Calculated properties

r2SCAN+rVV10 predicts that RbSb2O3Br (R3m) has an E_f of -1.6 eV atom⁻¹.
DFT-PBEsol predicts that tetragonal V9As (P4/m, no. 83) has an E_f of -0.1 eV atom⁻¹.
vdW-DF3-opt2 gives tetragonal LaOCl (P4/nmm, no. 129) a magnetic moment of 0.0 μ_B/atom.
DFT-r2SCAN gives orthorhombic ZrMo2Ni2B4 (Immm, no. 71) a B0 of 267 GPa.
r2SCAN+rVV10 gives tetragonal BaBiSe2F (P4/nmm, no. 129) a magnetic moment of 0.0 μ_B/atom.
r2SCAN+U+rVV10 predicts that tetragonal Mn2AsCl (P4mm, no. 99) has a largest atomic magnetic moment of 4.38 μB, a μ0M of 0.00 T and an energy advantage of parallel spin alignment over the best alternative arrangement of -140.2 meV per magnetic atom.
DFT-r2SCAN gives monoclinic La3AuO6 (P2/m, no. 10) an E_f of -2.9 eV atom⁻¹.
r2SCAN0 gives monoclinic MgB2O4 (C2, no. 5) a calculated smallest direct band-gap energy Eg,dir of 10.28 eV and a density of 3.43 g/cc.
r2SCAN+rVV10 predicts that tetragonal CsRuP (P4/nmm, no. 129) has an E_f of -0.7 eV atom⁻¹.
DFT-r2SCAN gives tetragonal Nb5O11 (P-4m2, no. 115) a largest atomic magnetic moment of 0.63 μB, a μ0M of 0.11 T, a magnitude of the spin polarisation of the Fermi-level density of states of 48 % and an energy advantage of parallel spin alignment over the best alternative arrangement of 154 meV per magnetic atom.
DFT-r2SCAN predicts that tetragonal TaIr7 (P4/mmm, no. 123) has an E_f of -0.4 eV atom⁻¹.
DFT-r2SCAN gives hexagonal HfPtAl (P6_3mc, no. 186) a calculated band gap of 0.0 eV.